First-principles data

Compound; Symmetry; Case; Method; Result
TaNbIn; I4mm; -; DFT-HSE06; theoretical VBM–CBM gap 0.00 eV
Au2Cu3; I4/mmm; at 3 GPa; DFT-PBEsol; lowest zone-center optical phonon frequency (negative if imaginary) 86.67 cm⁻¹
ScAlRh2; Fm-3m; -; DFT-HSE06; theoretical VBM–CBM gap 0.00 eV
BaCaZnBiAs; Cmc21; -; DFT-PBEsol; maximum zone-centre phonon frequency ω_max of the modelled cell 214.5 cm⁻¹